Calculated properties

Task: estimate the binary-encounter-Bethe (BEB) theory on G0W0 levels//ωB97X-D3(BJ) result for gaseous SnMeCl3 (name: trichloro(methyl)tin) (remark: not checked against measurements).
Answer: total ionisation cross section σ_ion for 100 eV electrons 15.9 Å², total ionisation cross section σ_ion for 200 eV electrons 12.1 Å², total ionisation cross section σ_ion for 500 eV electrons 6.87 Å² and total ionisation cross section σ_ion for 1000 eV electrons 4.10 Å²

Task: estimate the binary-encounter-Bethe (BEB) theory on G0W0 levels//ωB97X-D3(BJ) result for gaseous MoO2Cl(OMe) (name: chloro(methoxo)dioxomolybdenum) (remark: not checked against measurements).
Answer: total ionisation cross section σ_ion for 100 eV electrons 14.8 Å², total ionisation cross section σ_ion for 200 eV electrons 12.4 Å², total ionisation cross section σ_ion for 500 eV electrons 7.56 Å² and total ionisation cross section σ_ion for 1000 eV electrons 4.65 Å²

Task: estimate the binary-encounter-Bethe (BEB) theory on G0W0 levels//ωB97X-D3(BJ) result for gaseous Si(NCO)4 (name: tetrakis(isocyanato)silane) (remark: not checked against measurements).
Answer: total ionisation cross section σ_ion for 100 eV electrons 19.7 Å², total ionisation cross section σ_ion for 200 eV electrons 16.8 Å², total ionisation cross section σ_ion for 500 eV electrons 10.5 Å² and total ionisation cross section σ_ion for 1000 eV electrons 6.49 Å²

Q: What does binary-encounter-Bethe (BEB) theory on G0W0 levels//ωB97X-D3(BJ) give for gaseous SiF4(NMe3) (name: tetrafluoro(trimethylamine)silicon) (remark: not checked against measurements)?
A: The total ionisation cross section σ_ion for 100 eV electrons is 17.1 Å², the total ionisation cross section σ_ion for 200 eV electrons is 14.8 Å², the total ionisation cross section σ_ion for 500 eV electrons is 9.29 Å² and the total ionisation cross section σ_ion for 1000 eV electrons is 5.79 Å².

Task: estimate the binary-encounter-Bethe (BEB) theory on G0W0 levels//ωB97X-D3(BJ) result for gaseous SbCl3(thf) (name: trichloro(tetrahydrofuran)antimony) (remark: not checked against measurements).
Answer: total ionisation cross section σ_ion for 100 eV electrons 26.3 Å², total ionisation cross section σ_ion for 200 eV electrons 20.5 Å², total ionisation cross section σ_ion for 500 eV electrons 11.8 Å² and total ionisation cross section σ_ion for 1000 eV electrons 7.09 Å²

Q: What does binary-encounter-Bethe (BEB) theory on G0W0 levels//ωB97X-D3(BJ) give for gaseous CHClBr2 (name: dibromochloromethane) (remark: not checked against measurements)?
A: The total ionisation cross section σ_ion for 100 eV electrons is 13.2 Å², the total ionisation cross section σ_ion for 200 eV electrons is 10.0 Å², the total ionisation cross section σ_ion for 500 eV electrons is 5.66 Å² and the total ionisation cross section σ_ion for 1000 eV electrons is 3.37 Å².